Simulation summary

Task: estimate the PBEsol result for tetragonal GaNbO₄ [I4₁md, tetragonal].
Answer: θ_D from the mean sound velocity 581.0 K

Q: What does PBEsol give for cubic SrPbAlNbO₆ [F4̄3m, cubic]?
A: The θ_D from the mean sound velocity is 551.4 K.

Task: estimate the BEEF-vdW result for tetragonal ScRh₂Ag [P4/mmm, tetragonal].
Answer: θ_D from the mean sound velocity 322.4 K

Q: What does r2SCAN give for CaCd7O8 [P3m1]?
A: The θ_D from the mean sound velocity is 207.2 K.

Q: What does PET-MAD-S 1.6 (machine-learned potential) give for monoclinic SrLuAgSe₃ [C2/m, monoclinic]?
A: The θ_D from the mean sound velocity is 220.0 K.

Q: What does PBEsol give for orthorhombic ordered Mg₀.₇₅Cd₀.₂₅O [Cmmm, orthorhombic]?
A: The θ_D from the mean sound velocity is 651.1 K.

Task: estimate the PBEsol result for tetragonal ordered YW₀.₅Mo₀.₅ [P4mm, tetragonal].
Answer: θ_D from the mean sound velocity 263.1 K

Task: estimate the PBEsol result for cubic MgHfRuRh [F4̄3m, cubic].
Answer: θ_D from the mean sound velocity 363.6 K

Task: estimate the PBEsol result for tetragonal ordered IrIn₀.₅Al₀.₅ [P4/mmm, tetragonal].
Answer: θ_D from the mean sound velocity 337.2 K

Task: estimate the PBEsol result for Cs2CdS2 [Ibam].
Answer: θ_D from the mean sound velocity 131.8 K

Q: What does GFN1-xTB (tight binding) give for orthorhombic InGaAlP₃ [Pmm2, orthorhombic]?
A: The θ_D from the mean sound velocity is 351.7 K.

Task: estimate the PBEsol result for BaCa2Al [P4/mmm].
Answer: θ_D from the mean sound velocity 222.8 K

Task: estimate the MACE-MPA-0 (machine-learned potential) result for cubic Zr₄C₃O [Pm3̄m, cubic].
Answer: θ_D from the mean sound velocity 678.1 K

Q: What does PBEsol give for CaYS2 [P4/mmm]?
A: The θ_D from the mean sound velocity is 446.5 K.

Task: estimate the PBEsol result for monoclinic ordered Sc₀.₂₅In₀.₂₅Al₀.₅N [C2/m, monoclinic].
Answer: θ_D from the mean sound velocity 779.9 K

Task: estimate the r2SCAN result for orthorhombic Cu₃VS₂Te₂ [Cmm2, orthorhombic].
Answer: θ_D from the mean sound velocity 255.5 K

Task: estimate the PBEsol result for LuO2 [C2/m].
Answer: θ_D from the mean sound velocity 408.5 K

Q: What does PBEsol give for rhombohedral NaAlSe₂ [R3m, rhombohedral]?
A: The θ_D from the mean sound velocity is 304.3 K.

Q: What does r2SCAN give for Cs2LiIrCl6 [Fm-3m]?
A: The θ_D from the mean sound velocity is 184.0 K.

Task: estimate the PBEsol result for AuNiS2 [R-3m].
Answer: θ_D from the mean sound velocity 266.2 K

Task: estimate the PBEsol result for trigonal GaSiSb [P3̄m1, trigonal].
Answer: θ_D from the mean sound velocity 304.6 K

Q: What does r2SCAN give for CaMg5P4 [P-3m1]?
A: The θ_D from the mean sound velocity is 480.8 K.

Task: estimate the PBEsol result for TaAgAl [I4mm].
Answer: θ_D from the mean sound velocity 303.9 K

Q: What does BEEF-vdW give for tetragonal WRuCo₂ [P4/mmm, tetragonal]?
A: The θ_D from the mean sound velocity is 487.2 K.